First-principles data

At the ωB97M-V/SMD//B3LYP-D4 with no outer waters level, aqueous [Pt(NH3)(OH)4(H2O)] (octahedral, singlet) shows a Wiberg bond order between platinum and the ammonia nitrogen of 0.41, a lowest Pt–OH WBI of 0.46, a largest Pt–O(hydroxo) Wiberg bond index of 0.60 and a Wiberg bond order between Pt and coordinated water of 0.27.